DFT results

| Compound | Space group | System | Functional | Remark | Result |
|---|---|---|---|---|---|
| Ru | P63/mmc | B-N pair (interstitial B and interstitial N), 96-site supercell, 3.53 Å apart, sharing 1 host neighbour, B beside 6 Ru, N beside 6 Ru | r2SCAN | not checked against measurements; may not be converged with the cell's size | E_b (positive if bound) -0.082 eV |
| NiSi | Pnma, orthorhombic | F-O pair (F off-centre on a vacant Si site and O off-centre on a vacant Ni site), MnP type structure, 96-site supercell, 4.47 Å apart, on lattice sites 4.04 Å apart, sharing no host neighbours, F beside 3 Ni, O beside 3 Si | PBEsol on rescaled r2SCAN geometries | not checked against measurements; may include binding to the vacancies beside the guests; the interaction reaches far, so further shells and periodic images may matter | E_b (positive if bound) -0.099 eV |
| one cadmium atom on free-standing monolayer 1H-MoSe2 with oxygen in place of one selenium of the upper face | - | - | RPBE on r2SCAN+rVV10 geometries | the same calculation in r2SCAN+rVV10 missed its lab check | binding strength at the deepest site, measured from the isolated atom (positive if bound) -0.21 eV; E_TS (through-sheet penetration, free atom = 0) 5.78 eV; energy relative to an adatom on the pristine sheet at its deepest site 0.05 eV; energy relative to an adatom on the pristine sheet at the transition state for passing through 5.63 eV |
| one Ag adatom on freestanding perfect 1H-MoS2 monolayer with the in-plane lattice expanded by 2% biaxially | - | - | RPBE on r2SCAN+rVV10 geometries | the same calculation in r2SCAN+rVV10 missed its lab check | binding strength at the deepest site, measured from the isolated atom (positive if bound) 0.08 eV |